Simulation summary

TASK run on Ga vacancy near the interface of SiO2 on polar GaN, 3.3 Å into the GaN from interface 1, the Ga face, (0001), of GaN against SiO2, at a site bonded to 4 N (remark: one site in one model; one charge is only metastable; the defect moves or rebonds away from this site; not converged with the cell's size; the same calculation in HSE06 missed its lab check) finished: (+4/+3) charge transition level above the VBM of GaN = -0.76 eV
hybrid DFT (HSE06) run on gallium vacancy near the heterointerface of pseudomorphic Al0.25Ga0.75N grown on GaN(0001), 3.5 Å into the Al0.25Ga0.75N from interface 2, the N face, (000-1), of GaN against Al0.25Ga0.75N, at a site bonded to 4 N (remark: one site in one model; the defect moves or rebonds away from this site; includes a wider rearrangement of the stack; this method missed its lab check) finished: (+4/+3) charge transition level above the VBM of GaN = 0.00 eV, (+4/+3) charge transition level below the CBM of GaN = 3.21 eV, (+4/+3) charge transition level above the VBM of Al0.25Ga0.75N = 0.25 eV, (+4/+3) charge transition level below the CBM of Al0.25Ga0.75N = 3.47 eV, (+3/0) charge transition level above the VBM of GaN = 0.69 eV, (+3/0) charge transition level below the CBM of GaN = 2.52 eV
HISS run on O on N's site with added H near the interface of Al2O3 on GaN(0001), 4.1 Å into the GaN from interface 1, the Ga face, (0001), of GaN against Al2O3 (remark: one site in one model; one charge is only metastable; the passivant doesn't stay bonded at the defect; its depth differs with its charge; the same calculation in HSE06 missed its lab check) finished: (+2/+1) charge transition level above the VBM of GaN = 4.45 eV
HISS run on interstitial O near the Al2SiO5/GaN(0001) interface, 1.3 Å into the amorphous Al2SiO5 from interface 2, the N face, (000-1), of GaN against Al2SiO5, bonded to 2 Al + 1 Si at charge +2, bonded to 3 Al at charge -2 (remark: one site in one model; a metastable level in HSE06; includes a wider rearrangement of the stack; its depth differs with its charge; the same calculation in HSE06 missed its lab check) finished: (-1/-2) charge transition level above the VBM of GaN = 0.98 eV
hybrid DFT (HSE06) run on an N dangling bond (backed by two Si and one Ga) with O in place of the N near the interface of Si3N4 on the polar faces of GaN, 1.4 Å into the amorphous Si3N4 from interface 1, the Ga face, (0001), of GaN against Si3N4 (remark: one site in one model; a metastable level; the glass itself may hold the carrier; the defect moves or rebonds away from this site; the carrier is trapped on other atoms nearby; this method missed its lab check) finished: (+1/0) charge transition level above the VBM of GaN = 0.85 eV
HISS run on gallium vacancy near the heterointerface of pseudomorphic Al0.5Ga0.5N grown on GaN(0001), 3.6 Å into the GaN from interface 1, the Ga face, (0001), of GaN against Al0.5Ga0.5N, at a site bonded to 4 N (remark: one site in one model; the same calculation in HSE06 missed its lab check) finished: (0/-1) charge transition level above the VBM of GaN = 1.81 eV, (-1/-2) charge transition level above the VBM of GaN = 2.27 eV, (-2/-3) charge transition level above the VBM of GaN = 2.70 eV